Computed values

HSE gives In13C2 in R-3m a formation energy of 0.39 eV/atom.
HSE predicts that Mg2Cd2ZnSe5 in R3m has a calculated minimum direct band gap of 1.432 eV.
r²SCAN gives AlPO2Se2 in #1 a volume per atom of 21.4 Å³ per atom.
HSE gives CsRbCd2SbAs in #44 a lattice parameter along the a axis of 6.777 Å, a cell parameter along the b axis of 6.798 Å, a c lattice constant of 17.68 Å, a theoretical density of 5.218 g/cc and an average distance from each atom to its closest neighbor of 3.126 Å.